Computed values

AgLi4Lu [P6/mmm] / r2SCAN+D3(BJ)+SOC (remark: doubtful: it includes the strain energy of another functional's geometry) / alloy formation enthalpy from the C2/m parent compounds LuAg5 and LuLi5: -50.49 meV per atom